Task: estimate the r²SCAN result for Na2Mg2PSb [P4mm].
Answer: cell volume per atom 24 A^3/atom